DFT results

Cu at the Σ5 (310)[001] symmetric tilt grain boundary in bcc Mo, substituting for Mo 1.2 Å from the boundary plane, one solute atom per 0.78 nm² | DFT (r2SCAN) (remark: this method missed its lab check) | segregation energy ΔE_seg from a bulk Mo substitutional site (negative if bound) -0.54 eV